Compound & Space group & Method & Wire-grid extinction ratio at 193 nm [dB] & Wire-grid transmittance at 193 nm [%] \\
\hline
CaAgI3 & C2/m, #12 & Meep, on r2SCAN with the gap of HSE06 & 32.1 & 29 \\
Ba6Ru2NH12F & P4/mnc, #128 & Meep, on r2SCAN with the gap of HSE06 & 29.7 & 28 \\